When RhV4S8 (P-1) is calculated with r²SCAN, the elastic constant (C11) is 147 GPa, the elastic constant (C12) is 39.1 GPa, the elastic constant (C13) is 45.2 GPa, the elastic constant (C22) is 154 GPa, the elastic constant (C23) is 35.5 GPa and the elastic constant (C33) is 131 GPa.
When Ba6SbTe2I3 (C2/m) is calculated with r2SCAN+rVV10, the elastic constant (C44) is 24.6 GPa, the elastic constant (C55) is 24.4 GPa, the elastic constant (C66) is 17.0 GPa, the elastic constant (C15) is -11.8 GPa, the elastic constant (C25) is 12.0 GPa and the elastic constant (C35) is 0.2 GPa.
We ran r2SCAN+U on NaLaFeWO6 (P21) and found that its elastic constant (C11) is 209 GPa, its elastic constant (C12) is 97.0 GPa, its elastic constant (C13) is 97.7 GPa, its elastic constant (C22) is 183 GPa, its elastic constant (C23) is 92.4 GPa and its elastic constant (C33) is 221 GPa.
We ran r²SCAN on Ho6WO12 (R-3) and found that its elastic constant (C11) is 261 GPa, its elastic constant (C12) is 131 GPa, its elastic constant (C13) is 102 GPa, its elastic constant (C33) is 287 GPa, its elastic constant (C44) is 82.8 GPa and its elastic constant (C14) is -7.9 GPa.
When Ba2ScGaS5 (Cmc21) is calculated with r2SCAN+rVV10, the elastic constant (C11) is 107 GPa, the elastic constant (C12) is 29.2 GPa, the elastic constant (C13) is 35.1 GPa, the elastic constant (C22) is 66.3 GPa, the elastic constant (C23) is 39.6 GPa and the elastic constant (C33) is 71.0 GPa.
When Nb4Mo3Rh (Pmmm) is calculated with r²SCAN, the elastic constant (C11) is 370 GPa, the elastic constant (C12) is 153 GPa, the elastic constant (C13) is 155 GPa, the elastic constant (C22) is 328 GPa, the elastic constant (C23) is 197 GPa and the elastic constant (C33) is 327 GPa.
When Ti4RuS8 (C2/m) is calculated with r²SCAN, the elastic constant (C44) is 62.9 GPa, the elastic constant (C55) is 57.3 GPa, the elastic constant (C66) is 61.3 GPa, the elastic constant (C15) is 1.0 GPa, the elastic constant (C25) is -6.9 GPa and the elastic constant (C35) is 4.8 GPa.
We ran r²SCAN on Li3Nb6O11 (P-3m1) and found that its elastic constant (C11) is 274 GPa, its elastic constant (C12) is 95.0 GPa, its elastic constant (C13) is 63.3 GPa, its elastic constant (C33) is 167 GPa, its elastic constant (C44) is 46.3 GPa and its elastic constant (C14) is 0.6 GPa.
When TmRhB4 (Pbam) is calculated with r²SCAN, the elastic constant (C44) is 122 GPa, the elastic constant (C55) is 133 GPa and the elastic constant (C66) is 213 GPa.
When Ba3Fe3N5 (P-1) is calculated with r²SCAN, the elastic constant (C11) is 106 GPa, the elastic constant (C12) is 49.2 GPa, the elastic constant (C13) is 55.1 GPa, the elastic constant (C22) is 136 GPa, the elastic constant (C23) is 59.4 GPa and the elastic constant (C33) is 130 GPa.
We ran r²SCAN on Y3Mg3RhIrCu (P-6) and found that its elastic constant (C11) is 117 GPa, its elastic constant (C12) is 59.8 GPa, its elastic constant (C13) is 67.1 GPa, its elastic constant (C33) is 115 GPa and its elastic constant (C44) is 40.7 GPa.
When Ca5YS6 (C2/m) is calculated with r²SCAN, the elastic constant (C11) is 126 GPa, the elastic constant (C12) is 32.7 GPa, the elastic constant (C13) is 42.0 GPa, the elastic constant (C22) is 127 GPa, the elastic constant (C23) is 42.3 GPa and the elastic constant (C33) is 117 GPa.
We ran r²SCAN on NbCoPt2 (Pmmn) and found that its elastic constant (C11) is 402 GPa, its elastic constant (C12) is 120 GPa, its elastic constant (C13) is 188 GPa, its elastic constant (C22) is 459 GPa, its elastic constant (C23) is 156 GPa and its elastic constant (C33) is 395 GPa.
We ran r²SCAN on Sc4Rh3Ag (P4/mmm) and found that its elastic constant (C11) is 211 GPa, its elastic constant (C12) is 85.3 GPa, its elastic constant (C13) is 89.5 GPa, its elastic constant (C33) is 178 GPa, its elastic constant (C44) is 51.9 GPa and its elastic constant (C66) is 43.4 GPa.
When ScGa5Al (P4/mmm) is calculated with r²SCAN, the elastic constant (C11) is 90.7 GPa, the elastic constant (C12) is 49.8 GPa, the elastic constant (C13) is 65.3 GPa, the elastic constant (C33) is 104 GPa, the elastic constant (C44) is 26.7 GPa and the elastic constant (C66) is 0.1 GPa.
We ran r2SCAN+U+rVV10 on CsTi(C2O4)2·5H2O (P21/m) and found that its elastic constant (C11) is 27.8 GPa, its elastic constant (C12) is 16.8 GPa, its elastic constant (C13) is 22.4 GPa, its elastic constant (C22) is 110 GPa, its elastic constant (C23) is 28.9 GPa and its elastic constant (C33) is 71.2 GPa.
When SrCuAs2O7 (P21/c) is calculated with r²SCAN, the elastic constant (C46) is -13.3 GPa.
We ran r²SCAN on Ba2Rh2Ir3B4 (Fmmm) and found that its elastic constant (C11) is 363 GPa, its elastic constant (C12) is 98.4 GPa, its elastic constant (C13) is 96.4 GPa, its elastic constant (C22) is 243 GPa, its elastic constant (C23) is 121 GPa and its elastic constant (C33) is 352 GPa.
We ran r²SCAN on ZnIn2TiO6 (R3) and found that its elastic constant (C15) is 4.6 GPa.
When DyVO4 (I41/a) is calculated with r²SCAN, the elastic constant (C11) is 266 GPa, the elastic constant (C12) is 133 GPa, the elastic constant (C13) is 108 GPa, the elastic constant (C33) is 232 GPa, the elastic constant (C44) is 63.4 GPa and the elastic constant (C66) is 79.2 GPa.
When beta-Y2NCl3 (C2/m) is calculated with r²SCAN, the elastic constant (C44) is 14.7 GPa, the elastic constant (C55) is 16.0 GPa, the elastic constant (C66) is 22.9 GPa, the elastic constant (C15) is 6.4 GPa, the elastic constant (C25) is 5.1 GPa and the elastic constant (C35) is 20.0 GPa.
When La6AsP3S2 (C2/m) is calculated with r2SCAN+rVV10, the elastic constant (C46) is -10.1 GPa.
We ran r²SCAN on BaMgB2O5 (C2) and found that its elastic constant (C46) is 0.7 GPa.
We ran r²SCAN on NbNiAs (Pnma) and found that its elastic constant (C11) is 301 GPa, its elastic constant (C12) is 163 GPa, its elastic constant (C13) is 129 GPa, its elastic constant (C22) is 307 GPa, its elastic constant (C23) is 171 GPa and its elastic constant (C33) is 285 GPa.